DFT results

Formula	Space group	Case	Theory	Calculated Eg [eV]	observed
defect chalcopyrite HgGa2S4	-	-	hybrid DFT (HSE06)	2.7	band gap 2.84 eV (defect chalcopyrite, 298 K)
olivine-type BeAl2O4	-	start: r²SCAN	GW (G₀W₀@r2SCAN)	10.0	band gap 9.0 eV (chrysoberyl, single crystal)
tetragonal Mg2BiI	#122	-	r2SCAN+rVV10	1.4	-
anti-Ruddlesden–Popper Ca4Bi2O	-	-	hybrid DFT (HSE06)	1.4	-